- an adatom of Pt on free-standing monolayer 2H-MoS2: dielectric-dependent range-separated hybrid r2SCAN (remark: a charge is only barely stable) most stable charge with Fermi level in mid gap 0.00 e, highest stable charge 1 e, lowest stable charge -1 e
- C on B's site beside C on N's site in free-standing monolayer h-BN: dielectric-dependent range-separated hybrid r2SCAN most stable charge with Fermi level in mid gap 0.00 e, highest stable charge 1 e, lowest stable charge -1 e